GGA-PBEsol run on hydroxylated α-cristobalite SiO2(101) (single silanols, 4.9 OH/nm²), band of the O-H stretch of OH bonded to Si (one mode per cell) at the reacting site after the step O-HfI3* + NH3 → O-HfI2(NH2)* + HI (earlier: HfI4 binds at O-H and loses I as HI), 1.6 nm² cell (remark: not checked against measurements; another conformer than in r2SCAN+rVV10; the product may have lower forms) finished: absolute IR intensity A per cell (E-field perpendicular to the surface) = 1.1 km/mol
rev-vdW-DF2 run on TiN(111), with a full layer of NH in the places of the next N, band of the antisymmetric Mo-O stretch of O bonded to Mo (one mode per cell) at the reacting site after the step N-H* + MoO2Cl2 → N-MoO2Cl* + HCl, 0.9 nm² cell (remark: not checked against measurements; an idealized termination; the product may have lower forms) finished: absolute IR intensity A per cell (E-field perpendicular to the surface) = 0.0 km/mol
rev-vdW-DF2 run on clean (111) surface of iridium, band of the umbrella of CH3 bonded to Ir (one mode per cell) at the reacting site after the step GaMe3 → GaMe2* + Me*, 1.0 nm² cell (remark: not checked against measurements; the product may have lower forms) finished: absolute IR intensity A per cell (E-field perpendicular to the surface) = 0.0 km/mol
GGA-PBEsol run on β-Si3N4(0001) with 6.0 NH2 and 6.0 NH per nm², band of the N-H stretch of weakly hydrogen-bonded NH bonded to Ru and Si (one mode per cell) at the reacting site after the step N-H* + Ru(EtCp)(dmpd) → N-Ru(EtCp)* + Hdmpd (dmpd = 2,4-dimethylpentadienyl), 1.5 nm² cell (remark: not checked against measurements; the product may have lower forms) finished: absolute IR intensity A per cell (E-field perpendicular to the surface) = 6.1 km/mol
rev-vdW-DF2 run on clean (0001) surface of ruthenium, band of the skeletal bend at Mo bonded to five F and three Ru (mixed with the skeletal bend at Ru bonded to F and 9 Ru; one mode per cell) at the reacting site after the step MoF6 → MoF5* + F*, 1.0 nm² cell (remark: not checked against measurements; the product may have lower forms) finished: absolute IR intensity A per cell (E-field perpendicular to the surface) = 0.0 km/mol
r²SCAN+rVV10 run on (2×1)-reconstructed Ge(100) surface with each dimer capped by one OH and one H and all OH on the same side of the row, band of the O-H stretch of OH bonded to Ge (one mode per cell) at the reacting site after the step O-H* + HfCl4 → O-HfCl3* + HCl, 1.3 nm² cell (remark: not checked against measurements; the product may have lower forms) finished: absolute IR intensity A per cell (E-field perpendicular to the surface) = 20 km/mol
GGA-PBEsol run on AlN(10-10) surface with each top-layer Al capped by one OH and each top-layer N by one H, band of the bend of OH bonded to Al and Hf (the lower in wavenumber of 2 such; one mode per cell) at the reacting site after the step O-H* + Hf(NMe2)4 → O-Hf(NMe2)3* + HNMe2, 0.9 nm² cell (remark: not checked against measurements; the product may have lower forms; less sure, as it couples to atoms that were held) finished: absolute IR intensity A per cell (E-field perpendicular to the surface) = 0.4 km/mol
GGA-PBEsol run on (0001)-oriented α-Al2O3 with a hydroxylated surface (15.3 bridging OH sites/nm²), band of the rock of CH3 bonded to Si (the 3rd highest in wavenumber of 3 such; one mode per cell) at the reacting site after the step O-H* + O-SiMe2(NMe2)* → (O)2SiMe2* + HNMe2 (earlier: SiMe2(NMe2)2 binds at O-H and loses NMe2 as HNMe2), 1.4 nm² cell (remark: not checked against measurements; the product may have lower forms; rough, from few k-points) finished: infrared band strength per cell, summed over the two in-plane axes = 2.7 km/mol